DFT results

## gas-phase dissociative ionization e⁻ + AgCp → Ag⁺ + Cp + 2 e⁻
B2GP-PLYP-D3(BJ)//ωB97X-D3(BJ) results
remark: not checked against measurements
thermodynamic energy threshold E$_{thr}$ at 0 K: 9.17 eV

## the gas-phase dissociative electron attachment e⁻ + Ru(acac)(CO) → Ru(CO)⁻ + acac, acac: acetylacetonato
PBE0-D3(BJ)//ωB97X-D3(BJ) results
remark: not checked against measurements
thermodynamic energy threshold E$_{thr}$ at 0 K: 2.72 eV

## H⁻ + RuO$_2$H⁺ (rearranged) ion-pair channel of gas-phase RuO$_2$H$_2$ under electron impact
r²SCAN-D4//ωB97X-D3(BJ) results
remark: not checked against measurements
thermodynamic energy threshold E$_{thr}$ at 0 K: 11.45 eV

## gas-phase electron-impact dissociative ionization ZrO$_2$ + e⁻ → O⁺ + ZrO + 2e⁻
PBE0-D3(BJ)//ωB97X-D3(BJ) results
remark: not checked against measurements; a ground state's spin is unsure
thermodynamic energy threshold E$_{thr}$ at 0 K: 20.22 eV

## the gas-phase dissociative electron attachment e⁻ + CoF2(NH2) → CoF(NH2)⁻ + F
PBE0-D3(BJ)//ωB97X-D3(BJ) results
remark: not checked against measurements
thermodynamic energy threshold E$_{thr}$ at 0 K: 2.08 eV

## dissociative ionization of gaseous CH$_2$CHO by electron impact to give rearranged CHCHO⁺, neutral H and 2 outgoing electrons, parent molecule: vinoxy radical
ωB97M-V//ωB97X-D3(BJ) results
remark: not checked against measurements
thermodynamic energy threshold E$_{thr}$ at 0 K: 11.03 eV

## the gas-phase dissociative electron attachment e⁻ + InMe(NEtMe) → In(NEtMe)⁻ + CH3
ωB97M-V//ωB97X-D3(BJ) results
remark: not checked against measurements
thermodynamic energy threshold E$_{thr}$ at 0 K: 0.73 eV

## the gas-phase ion-pair formation e⁻ + BMeF → BMe⁺ + F⁻ + e⁻
CCSD(T)//ωB97X-D3(BJ) results
remark: not checked against measurements
thermodynamic energy threshold E$_{thr}$ at 0 K: 11.37 eV

## the gas-phase dissociative ionization e⁻ + nHexNH2 → NH2CH2CH2CH2CH2⁺ (rearranged) + C2H5 + 2 e⁻, parent molecule: hexylamine
r²SCAN-D4//ωB97X-D3(BJ) results
thermodynamic energy threshold E$_{thr}$ at 0 K: 8.58 eV

## electron attachment to an isolated CF$_3$SO$_3$H molecule with dissociation into neutral CF$_3$SO$_2$ and the OH⁻ anion, parent molecule: trifluoromethanesulfonic acid
CCSD(T)//ωB97X-D3(BJ) results
remark: not checked against measurements
thermodynamic energy threshold E$_{thr}$ at 0 K: 2.01 eV

## the gas-phase dissociative ionization e⁻ + SiF(NH2) → Si(NH2)⁺ + F + 2 e⁻
B2GP-PLYP-D3(BJ)//ωB97X-D3(BJ) results
remark: not checked against measurements
thermodynamic energy threshold E$_{thr}$ at 0 K: 13.06 eV

## gas-phase dissociative ionization e⁻ + InMe2(CH2SiMe3) → InMe2 + CH2SiMe3⁺ (rearranged) + 2 e⁻
B2GP-PLYP-D3(BJ)//ωB97X-D3(BJ) results
remark: not checked against measurements
thermodynamic energy threshold E$_{thr}$ at 0 K: 9.24 eV